First-principles data

Crystal; Symmetry; System; Theory; DOS near EF (about ±0.2 eV) [states/eV per atom]; ⟨vF⟩ [10⁵ m/s]; Average in-plane stress (tensile positive) [GPa]
MoSi2-type AlAu2; I4/mmm; ε_biax = +3% in the (110) plane; hybrid DFT (HSE06); 0.196; 13.43; 3.432